DFT results

- theta-aluminum(III) oxide (C2/m), Va_Al defect, charge +1, spin 1, on the Al site with 4 O at a mean 1.77 Å, about C1 symmetry, nucleus: O with 2 Al at 1.89 to 1.90 Å, with the most spin: PBEsol on HSE06 geometries (remark: the state is in doubt) isotropic ¹⁷O hyperfine coupling a -14.6 MHz, axial ¹⁷O hyperfine coupling b (A∥ = a + 2b) -55.7 MHz, quadrupole coupling eQVzz/h of ¹⁷O -12.6 MHz, net spin on the atom (in its Voronoi cell) 0.758 electrons